Crystal & Space group & Functional & Volume [Å³ per atom] \\
\hline
CaPm31N31S & P-1 & DFT (r2SCAN) & 17 \\
KNiBO3 & P213 & r2SCAN+U & 13 \\